Simulation summary

LaNiBi₂ in P4/nmm, #129 by rev-vdW-DF2 -> computed electronic band gap 0.00 eV